formula; symmetry; functional; E_f [eV per atom]
hexagonal GeNTi2; P6_3/mmc; DFT-PBEsol; -1.37
orthorhombic B2BaO7Sc2; Cmcm; DFT-HSE06; -3.15
monoclinic Mg5OPb2Sr; Cm; MACE-MPA-0 (machine-learned potential); -0.63
orthorhombic Au3Ta; Pmmn; PET-OMat-S (machine-learned potential); -0.04